Calculated properties

zirconium boride (ZrB2) (#191), cadmium hopping between interstitial positions
functional: RPBE on r2SCAN geometries
remark: not checked against measurements; may not be converged with the cell's size; a lower path may be missing
transition-state solution energy of Cd, highest saddle, vs. elemental bulk Cd: 15.47 eV